When Ti3HfSi4 (Pm, #6) is calculated with PBE, the density of states within about 0.4 eV of the Fermi energy is 0.379 states/eV per atom.